Calculated properties

compound	space group	functional	arithmetic mean of the Voigt and Reuss shear moduli [GPa]	VRH Young's modulus [GPa]	C11 [GPa]	C12 [GPa]	C13 [GPa]	C33 [GPa]
Al2NP	#160	MACE-MPA-0 (machine-learned potential)	53.11	137.8	174.6	76.63	67.12	262.1